Computed values

crystal & space group & method & result \\
\hline
Mn$_{4}$As$_{3}$ & C2/m, monoclinic & DFT (r2SCAN) & ρλ along the worst axis 59.2 ×10⁻¹⁶ Ω m²; degree of spin polarization of the current 50 % \\
HfZrZn & I4mm & DFT (r2SCAN) & ρλ along the worst axis 22.6 ×10⁻¹⁶ Ω m² \\
Au$_{5}$AgBa$_{6}$ & Immm, orthorhombic & DFT (r2SCAN) & ρλ along the worst axis 13.8 ×10⁻¹⁶ Ω m² \\
Pt$_{8}$Sc & I4/mmm, tetragonal & DFT (r2SCAN) & ρλ along the worst axis 7.49 ×10⁻¹⁶ Ω m² \\